## ordered AlAs0.25Sb0.75 (R3m, no. 160)
BLYP results
formation energy: -0.49 eV/atom

## AlHf5Rh4 (P4/mmm, no. 123)
optB88-vdW results
remark: doubtful: it includes the strain energy of another functional's geometry
formation energy: -0.74 eV/atom

## Cr2Cu3Ge (P63/mmc)
WC results
remark: not the ground state
formation energy: 0.25 eV/atom

## Li2Na2O4Rh (C2/m, no. 12)
RPA@r2SCAN results
remark: doubtful: it includes the strain energy of another functional's geometry
formation energy: -1.56 eV/atom

## Ge2Ni2SeTe (P2_1, no. 4)
PET-OMat-S (machine-learned potential) results
formation energy: -0.20 eV/atom

## Zn3Sn3S4Se2 (C2/m)
HSE06 hybrid DFT results
remark: doubtful: it includes the strain energy of another functional's geometry
formation energy: -0.41 eV/atom

## Cd2S2Te3Zn3 (Cm, no. 8)
DFT (PBEsol) results
formation energy: -0.49 eV/atom

## Al2GeRu2Ta (I4/mmm, no. 139)
HSE06 hybrid DFT results
formation energy: -0.62 eV/atom

## AsBiLu4Sb2 (R-3m, no. 166), R-3m configuration, 20% heteroatomic pairs
DFT (PBEsol) results
formation energy: -1.05 eV/atom

## AsBiLi6 (P-6m2, no. 187)
HSE06 hybrid DFT results
formation energy: -0.70 eV/atom

## Y3In2N5 (Immm)
SevenNet-0 (machine-learned potential) results
formation energy: -0.96 eV/atom

## Al4Co8HfNb3 (Pm-3m, no. 221)
DFT (PBEsol) results
formation energy: -0.48 eV/atom

## Rb2TaNbO6 (Imm2)
r2SCAN meta-GGA results
formation energy: -2.80 eV/atom

## ordered In0.6Al0.4N (R-3m, no. 166)
PET-MAD-S 1.6 (machine-learned potential) results
formation energy: -0.42 eV/atom

## F6Na3Sc (Fm-3m, no. 225)
PET-MAD-S 1.6 (machine-learned potential) results
formation energy: -3.43 eV/atom

## Al2MgSe4 (Ima2, no. 46), Ima2 configuration
DFT-LDA results
remark: doubtful: it includes the strain energy of another functional's geometry
formation energy: -0.95 eV/atom

## MgPbSe3Sn (I4mm, no. 107)
r2SCAN meta-GGA results
formation energy: -0.80 eV/atom

## SmAgO2 (R-3m)
MACE-MPA-0 (machine-learned potential) results
formation energy: -2.33 eV/atom

## CaGe2O6Pb (Fm-3m, no. 225)
HSE06 hybrid DFT results
formation energy: -1.82 eV/atom

## C15 Os2U
HSE06 hybrid DFT results
remark: doubtful: it includes the strain energy of another functional's geometry
formation energy: -0.21 eV/atom

## ZrGeO4 (Cmmm)
DFT-LDA results
formation energy: -2.82 eV/atom

## ordered Ta0.8Nb0.2Mo (P4/mmm, no. 123)
DFT (PBEsol) results
formation energy: -0.18 eV/atom

## Mg6ZnAl (Amm2)
DFT (PBEsol) results
formation energy: 0.00 eV/atom

## AlCuSiTe4 (I-4, no. 82)
DFT (PBEsol) results
formation energy: -0.17 eV/atom